Computed values

Formula, System, Method, Remark, Result
gaseous LaMe2(OH), name: hydroxodimethyllanthanum, binary-encounter-Bethe (BEB) theory on G0W0 levels//ωB97X-D3(BJ), not checked against measurements, "electron-impact ionization rate constant (Maxwellian EEDF, T_e = 2 eV) 1e-15 m³/s; electron-impact ionization rate constant (Maxwellian EEDF, T_e = 3 eV) 6.2e-15 m³/s; electron-impact ionization rate constant (Maxwellian EEDF, T_e = 5 eV) 3.1e-14 m³/s; electron-impact ionization rate constant (Maxwellian EEDF, T_e = 10 eV) 1.3e-13 m³/s"
gaseous ZrCl2(NEt2), name: dichloro(diethylamido)zirconium, binary-encounter-Bethe (BEB) theory on G0W0 levels//ωB97X-D3(BJ), not checked against measurements, "electron-impact ionization rate constant (Maxwellian EEDF, T_e = 2 eV) 1e-15 m³/s; electron-impact ionization rate constant (Maxwellian EEDF, T_e = 3 eV) 6.7e-15 m³/s; electron-impact ionization rate constant (Maxwellian EEDF, T_e = 5 eV) 3.9e-14 m³/s; electron-impact ionization rate constant (Maxwellian EEDF, T_e = 10 eV) 1.9e-13 m³/s"
gaseous Rh(CO)2, name: dicarbonylrhodium, binary-encounter-Bethe (BEB) theory on G0W0 levels//ωB97X-D3(BJ), not checked against measurements, "electron-impact ionization rate constant (Maxwellian EEDF, T_e = 2 eV) 7.2e-16 m³/s; electron-impact ionization rate constant (Maxwellian EEDF, T_e = 3 eV) 4.3e-15 m³/s; electron-impact ionization rate constant (Maxwellian EEDF, T_e = 5 eV) 2.2e-14 m³/s; electron-impact ionization rate constant (Maxwellian EEDF, T_e = 10 eV) 9.6e-14 m³/s"
gaseous Co(O2CH), name: (formato)cobalt, binary-encounter-Bethe (BEB) theory on G0W0 levels//ωB97X-D3(BJ), not checked against measurements, "electron-impact ionization rate constant (Maxwellian EEDF, T_e = 2 eV) 3.8e-16 m³/s; electron-impact ionization rate constant (Maxwellian EEDF, T_e = 3 eV) 2.5e-15 m³/s; electron-impact ionization rate constant (Maxwellian EEDF, T_e = 5 eV) 1.4e-14 m³/s; electron-impact ionization rate constant (Maxwellian EEDF, T_e = 10 eV) 6.6e-14 m³/s"
gaseous YCl3(NHMe2), name: trichloro(dimethylamine)yttrium, binary-encounter-Bethe (BEB) theory on G0W0 levels//ωB97X-D3(BJ), not checked against measurements, "electron-impact ionization rate constant (Maxwellian EEDF, T_e = 2 eV) 5e-16 m³/s; electron-impact ionization rate constant (Maxwellian EEDF, T_e = 3 eV) 4.6e-15 m³/s; electron-impact ionization rate constant (Maxwellian EEDF, T_e = 5 eV) 3.2e-14 m³/s; electron-impact ionization rate constant (Maxwellian EEDF, T_e = 10 eV) 1.6e-13 m³/s"
gaseous Y(NHMe)3, name: tris(methylamido)yttrium, binary-encounter-Bethe (BEB) theory on G0W0 levels//ωB97X-D3(BJ), not checked against measurements, "electron-impact ionization rate constant (Maxwellian EEDF, T_e = 2 eV) 1.3e-15 m³/s; electron-impact ionization rate constant (Maxwellian EEDF, T_e = 3 eV) 7.8e-15 m³/s; electron-impact ionization rate constant (Maxwellian EEDF, T_e = 5 eV) 4.1e-14 m³/s; electron-impact ionization rate constant (Maxwellian EEDF, T_e = 10 eV) 1.8e-13 m³/s"
gaseous HfEt, name: ethylhafnium, binary-encounter-Bethe (BEB) theory on Hartree-Fock orbitals with an ωB97M-V threshold, not checked against measurements; its ionization threshold is unsure, "electron-impact ionization rate constant (Maxwellian EEDF, T_e = 2 eV) 2.8e-15 m³/s; electron-impact ionization rate constant (Maxwellian EEDF, T_e = 3 eV) 1.1e-14 m³/s"
gaseous Mo(vtms)(CO)5, name: pentacarbonyl(vinyltrimethylsilane)molybdenum, binary-encounter-Bethe (BEB) theory on Hartree-Fock orbitals with an ωB97M-V threshold, not checked against measurements, "electron-impact ionization rate constant (Maxwellian EEDF, T_e = 2 eV) 1.1e-15 m³/s; electron-impact ionization rate constant (Maxwellian EEDF, T_e = 3 eV) 7.1e-15 m³/s; electron-impact ionization rate constant (Maxwellian EEDF, T_e = 5 eV) 4.1e-14 m³/s; electron-impact ionization rate constant (Maxwellian EEDF, T_e = 10 eV) 2.1e-13 m³/s"
gaseous LaH(iPr)2, name: hydridodiisopropyllanthanum, binary-encounter-Bethe (BEB) theory on G0W0 levels//ωB97X-D3(BJ), not checked against measurements, "electron-impact ionization rate constant (Maxwellian EEDF, T_e = 2 eV) 2.2e-15 m³/s; electron-impact ionization rate constant (Maxwellian EEDF, T_e = 3 eV) 1.1e-14 m³/s; electron-impact ionization rate constant (Maxwellian EEDF, T_e = 5 eV) 5.3e-14 m³/s; electron-impact ionization rate constant (Maxwellian EEDF, T_e = 10 eV) 2.2e-13 m³/s"
gaseous CBrI3, name: bromotriiodomethane, binary-encounter-Bethe (BEB) theory on G0W0 levels//ωB97X-D3(BJ), not checked against measurements, "electron-impact ionization rate constant (Maxwellian EEDF, T_e = 2 eV) 1.2e-15 m³/s; electron-impact ionization rate constant (Maxwellian EEDF, T_e = 3 eV) 8.7e-15 m³/s; electron-impact ionization rate constant (Maxwellian EEDF, T_e = 5 eV) 4.8e-14 m³/s; electron-impact ionization rate constant (Maxwellian EEDF, T_e = 10 eV) 2e-13 m³/s"
gaseous MnO(OH), name: hydroxooxomanganese, binary-encounter-Bethe (BEB) theory on G0W0 levels//ωB97X-D3(BJ), not checked against measurements; spin-contaminated, "electron-impact ionization rate constant (Maxwellian EEDF, T_e = 2 eV) 1.4e-16 m³/s; electron-impact ionization rate constant (Maxwellian EEDF, T_e = 3 eV) 1.3e-15 m³/s; electron-impact ionization rate constant (Maxwellian EEDF, T_e = 5 eV) 8.7e-15 m³/s; electron-impact ionization rate constant (Maxwellian EEDF, T_e = 10 eV) 4.6e-14 m³/s"
gaseous SiBr3, name: tribromosilyl radical, binary-encounter-Bethe (BEB) theory on G0W0 levels//ωB97X-D3(BJ), not checked against measurements, "electron-impact ionization rate constant (Maxwellian EEDF, T_e = 2 eV) 5.3e-16 m³/s; electron-impact ionization rate constant (Maxwellian EEDF, T_e = 3 eV) 4.3e-15 m³/s; electron-impact ionization rate constant (Maxwellian EEDF, T_e = 5 eV) 2.7e-14 m³/s; electron-impact ionization rate constant (Maxwellian EEDF, T_e = 10 eV) 1.3e-13 m³/s"
gaseous MgPh2, name: diphenylmagnesium, binary-encounter-Bethe (BEB) theory on G0W0 levels//ωB97X-D3(BJ), not checked against measurements, "electron-impact ionization rate constant (Maxwellian EEDF, T_e = 2 eV) 1.5e-15 m³/s; electron-impact ionization rate constant (Maxwellian EEDF, T_e = 3 eV) 1e-14 m³/s; electron-impact ionization rate constant (Maxwellian EEDF, T_e = 5 eV) 5.6e-14 m³/s; electron-impact ionization rate constant (Maxwellian EEDF, T_e = 10 eV) 2.5e-13 m³/s"
gaseous tBuNHNH2, name: tert-butylhydrazine, binary-encounter-Bethe (BEB) theory on G0W0 levels//ωB97X-D3(BJ), not checked against measurements, "electron-impact ionization rate constant (Maxwellian EEDF, T_e = 2 eV) 3.9e-16 m³/s; electron-impact ionization rate constant (Maxwellian EEDF, T_e = 3 eV) 3.2e-15 m³/s; electron-impact ionization rate constant (Maxwellian EEDF, T_e = 5 eV) 2.2e-14 m³/s; electron-impact ionization rate constant (Maxwellian EEDF, T_e = 10 eV) 1.2e-13 m³/s"
gaseous CuCl(thf), name: chloro(tetrahydrofuran)copper, binary-encounter-Bethe (BEB) theory on G0W0 levels//ωB97X-D3(BJ), not checked against measurements, "electron-impact ionization rate constant (Maxwellian EEDF, T_e = 2 eV) 4.9e-16 m³/s; electron-impact ionization rate constant (Maxwellian EEDF, T_e = 3 eV) 3.6e-15 m³/s; electron-impact ionization rate constant (Maxwellian EEDF, T_e = 5 eV) 2.2e-14 m³/s; electron-impact ionization rate constant (Maxwellian EEDF, T_e = 10 eV) 1.2e-13 m³/s"
gaseous PtCl2(PMe3), name: dichloro(trimethylphosphine)platinum, binary-encounter-Bethe (BEB) theory on Hartree-Fock orbitals with an ωB97M-V threshold, not checked against measurements, "electron-impact ionization rate constant (Maxwellian EEDF, T_e = 2 eV) 6.4e-16 m³/s; electron-impact ionization rate constant (Maxwellian EEDF, T_e = 3 eV) 4.9e-15 m³/s; electron-impact ionization rate constant (Maxwellian EEDF, T_e = 5 eV) 3.1e-14 m³/s; electron-impact ionization rate constant (Maxwellian EEDF, T_e = 10 eV) 1.6e-13 m³/s"
gaseous B(NH2)3, name: triaminoborane, binary-encounter-Bethe (BEB) theory on G0W0 levels//ωB97X-D3(BJ), not checked against measurements, "electron-impact ionization rate constant (Maxwellian EEDF, T_e = 2 eV) 3.5e-16 m³/s; electron-impact ionization rate constant (Maxwellian EEDF, T_e = 3 eV) 2.5e-15 m³/s; electron-impact ionization rate constant (Maxwellian EEDF, T_e = 5 eV) 1.5e-14 m³/s; electron-impact ionization rate constant (Maxwellian EEDF, T_e = 10 eV) 7.3e-14 m³/s"
gaseous SiF(OSiH3), name: fluoro(siloxo)silicon, binary-encounter-Bethe (BEB) theory on G0W0 levels//ωB97X-D3(BJ), not checked against measurements, "electron-impact ionization rate constant (Maxwellian EEDF, T_e = 2 eV) 1.6e-16 m³/s; electron-impact ionization rate constant (Maxwellian EEDF, T_e = 3 eV) 1.5e-15 m³/s; electron-impact ionization rate constant (Maxwellian EEDF, T_e = 5 eV) 1.1e-14 m³/s; electron-impact ionization rate constant (Maxwellian EEDF, T_e = 10 eV) 6.2e-14 m³/s"
gaseous GeClBr3, name: tribromochlorogermane, binary-encounter-Bethe (BEB) theory on G0W0 levels//ωB97X-D3(BJ), not checked against measurements, "electron-impact ionization rate constant (Maxwellian EEDF, T_e = 2 eV) 4.4e-16 m³/s; electron-impact ionization rate constant (Maxwellian EEDF, T_e = 3 eV) 4.1e-15 m³/s; electron-impact ionization rate constant (Maxwellian EEDF, T_e = 5 eV) 2.8e-14 m³/s; electron-impact ionization rate constant (Maxwellian EEDF, T_e = 10 eV) 1.4e-13 m³/s"
gaseous SnF4(CO), name: carbonyltetrafluorotin, binary-encounter-Bethe (BEB) theory on G0W0 levels//ωB97X-D3(BJ), not checked against measurements, "electron-impact ionization rate constant (Maxwellian EEDF, T_e = 2 eV) 2.3e-17 m³/s; electron-impact ionization rate constant (Maxwellian EEDF, T_e = 3 eV) 4.3e-16 m³/s; electron-impact ionization rate constant (Maxwellian EEDF, T_e = 5 eV) 5.3e-15 m³/s; electron-impact ionization rate constant (Maxwellian EEDF, T_e = 10 eV) 4.3e-14 m³/s"
gaseous BeF2, name: beryllium difluoride, binary-encounter-Bethe (BEB) theory on G0W0 levels//ωB97X-D3(BJ), not checked against measurements, "electron-impact ionization rate constant (Maxwellian EEDF, T_e = 2 eV) 8.2e-18 m³/s; electron-impact ionization rate constant (Maxwellian EEDF, T_e = 3 eV) 1.6e-16 m³/s; electron-impact ionization rate constant (Maxwellian EEDF, T_e = 5 eV) 2e-15 m³/s; electron-impact ionization rate constant (Maxwellian EEDF, T_e = 10 eV) 1.6e-14 m³/s"
gaseous AuH, name: gold monohydride, binary-encounter-Bethe (BEB) theory on G0W0 levels//ωB97X-D3(BJ), not checked against measurements, "electron-impact ionization rate constant (Maxwellian EEDF, T_e = 2 eV) 2.5e-16 m³/s; electron-impact ionization rate constant (Maxwellian EEDF, T_e = 3 eV) 1.9e-15 m³/s; electron-impact ionization rate constant (Maxwellian EEDF, T_e = 5 eV) 1.2e-14 m³/s; electron-impact ionization rate constant (Maxwellian EEDF, T_e = 10 eV) 5.6e-14 m³/s"
gaseous CoCl2(NMe3), name: dichloro(trimethylamine)cobalt, binary-encounter-Bethe (BEB) theory on Hartree-Fock orbitals with an ωB97M-V threshold, not checked against measurements, "electron-impact ionization rate constant (Maxwellian EEDF, T_e = 2 eV) 3.1e-16 m³/s; electron-impact ionization rate constant (Maxwellian EEDF, T_e = 3 eV) 2.9e-15 m³/s"
gaseous SiMe2(CF3), name: dimethyl(trifluoromethyl)silicon, binary-encounter-Bethe (BEB) theory on G0W0 levels//ωB97X-D3(BJ), not checked against measurements, "electron-impact ionization rate constant (Maxwellian EEDF, T_e = 2 eV) 2.7e-16 m³/s; electron-impact ionization rate constant (Maxwellian EEDF, T_e = 3 eV) 2.1e-15 m³/s; electron-impact ionization rate constant (Maxwellian EEDF, T_e = 5 eV) 1.4e-14 m³/s; electron-impact ionization rate constant (Maxwellian EEDF, T_e = 10 eV) 8.3e-14 m³/s"
gaseous RhCl(OH), name: chloro(hydroxo)rhodium, binary-encounter-Bethe (BEB) theory on G0W0 levels//ωB97X-D3(BJ), not checked against measurements, "electron-impact ionization rate constant (Maxwellian EEDF, T_e = 2 eV) 3e-16 m³/s; electron-impact ionization rate constant (Maxwellian EEDF, T_e = 3 eV) 2.5e-15 m³/s; electron-impact ionization rate constant (Maxwellian EEDF, T_e = 5 eV) 1.6e-14 m³/s; electron-impact ionization rate constant (Maxwellian EEDF, T_e = 10 eV) 8.1e-14 m³/s"
gaseous ScH(NEtMe)2, name: bis(ethylmethylamido)hydridoscandium, binary-encounter-Bethe (BEB) theory on G0W0 levels//ωB97X-D3(BJ), not checked against measurements, "electron-impact ionization rate constant (Maxwellian EEDF, T_e = 2 eV) 1.2e-15 m³/s; electron-impact ionization rate constant (Maxwellian EEDF, T_e = 3 eV) 7.7e-15 m³/s; electron-impact ionization rate constant (Maxwellian EEDF, T_e = 5 eV) 4.4e-14 m³/s; electron-impact ionization rate constant (Maxwellian EEDF, T_e = 10 eV) 2.1e-13 m³/s"
gaseous Ir(C2H4), name: (ethylene)iridium, binary-encounter-Bethe (BEB) theory on G0W0 levels//ωB97X-D3(BJ), not checked against measurements, "electron-impact ionization rate constant (Maxwellian EEDF, T_e = 2 eV) 1.4e-15 m³/s; electron-impact ionization rate constant (Maxwellian EEDF, T_e = 3 eV) 7.5e-15 m³/s; electron-impact ionization rate constant (Maxwellian EEDF, T_e = 5 eV) 3.4e-14 m³/s; electron-impact ionization rate constant (Maxwellian EEDF, T_e = 10 eV) 1.3e-13 m³/s"
gaseous SnF4(NCMe), name: (acetonitrile)tetrafluorotin, binary-encounter-Bethe (BEB) theory on G0W0 levels//ωB97X-D3(BJ), not checked against measurements, "electron-impact ionization rate constant (Maxwellian EEDF, T_e = 2 eV) 5.3e-17 m³/s; electron-impact ionization rate constant (Maxwellian EEDF, T_e = 3 eV) 8.3e-16 m³/s; electron-impact ionization rate constant (Maxwellian EEDF, T_e = 5 eV) 8.8e-15 m³/s; electron-impact ionization rate constant (Maxwellian EEDF, T_e = 10 eV) 6.5e-14 m³/s"
gaseous Mo(iPrCp)2, name: bis(isopropylcyclopentadienyl)molybdenum, binary-encounter-Bethe (BEB) theory on G0W0 levels//ωB97X-D3(BJ), not checked against measurements, "electron-impact ionization rate constant (Maxwellian EEDF, T_e = 2 eV) 4e-15 m³/s; electron-impact ionization rate constant (Maxwellian EEDF, T_e = 3 eV) 2e-14 m³/s; electron-impact ionization rate constant (Maxwellian EEDF, T_e = 5 eV) 9.3e-14 m³/s; electron-impact ionization rate constant (Maxwellian EEDF, T_e = 10 eV) 4e-13 m³/s"
gaseous dmbd, "name: 2,3-dimethyl-1,3-butadiene", binary-encounter-Bethe (BEB) theory on G0W0 levels//ωB97X-D3(BJ), not checked against measurements, "electron-impact ionization rate constant (Maxwellian EEDF, T_e = 2 eV) 4.3e-16 m³/s; electron-impact ionization rate constant (Maxwellian EEDF, T_e = 3 eV) 3.3e-15 m³/s; electron-impact ionization rate constant (Maxwellian EEDF, T_e = 5 eV) 2.1e-14 m³/s; electron-impact ionization rate constant (Maxwellian EEDF, T_e = 10 eV) 1.1e-13 m³/s"
gaseous Si(NMe2)3(NEtMe), name: tris(dimethylamino)(ethylmethylamino)silane, binary-encounter-Bethe (BEB) theory on G0W0 levels//ωB97X-D3(BJ), not checked against measurements, "electron-impact ionization rate constant (Maxwellian EEDF, T_e = 2 eV) 1.5e-15 m³/s; electron-impact ionization rate constant (Maxwellian EEDF, T_e = 3 eV) 9.9e-15 m³/s; electron-impact ionization rate constant (Maxwellian EEDF, T_e = 5 eV) 5.8e-14 m³/s; electron-impact ionization rate constant (Maxwellian EEDF, T_e = 10 eV) 2.9e-13 m³/s"
gaseous VMe, name: methylvanadium, binary-encounter-Bethe (BEB) theory on G0W0 levels//ωB97X-D3(BJ), not checked against measurements, "electron-impact ionization rate constant (Maxwellian EEDF, T_e = 2 eV) 9.9e-16 m³/s; electron-impact ionization rate constant (Maxwellian EEDF, T_e = 3 eV) 5e-15 m³/s; electron-impact ionization rate constant (Maxwellian EEDF, T_e = 5 eV) 2.2e-14 m³/s; electron-impact ionization rate constant (Maxwellian EEDF, T_e = 10 eV) 8.3e-14 m³/s"